First-principles data

## Ca-Pd-Cu compound Ca2Pd2Cu in Fdd2, No. 43, (100)-oriented surface, 7.2 Å film
DFT-r2SCAN results
work function: 3.31 eV

## Hf2Mn3Ga in P63/mmc, (10-10) surface, 8.5 Å film
DFT-r2SCAN results
work function: 4.19 eV